Q: What does HISS give for Si_2O≡Si dangling bond near the Si(001)/HfO2 interface (0.6 Å into the Si from interface 2, the lower (001) face of Si against HfO2, total charge +1, reaction: Si-H + H in a bond of the channel → bare Si + H2) (remark: one path at one site in one model; the same calculation in HSE06 missed its lab check)?
A: The energy barrier from the initial state to the transition state is 1.26 eV, the back-reaction barrier, E_b,rev is 0.82 eV and the reaction energy, ΔE is 0.44 eV.

Task: estimate the r2SCAN result for a Ge dangling bond (backed by two Ge and one O) near the interface of GeO2 on Ge(001) (0.9 Å into the Ge from interface 1, total charge 0, reaction: Ge-H → H in one of that atom's back bonds) (remark: one path at one site in one model; not checked against measurements).
Answer: energy barrier from the initial state to the transition state 1.29 eV, back-reaction barrier, E_b,rev 0.57 eV and reaction energy, ΔE 0.72 eV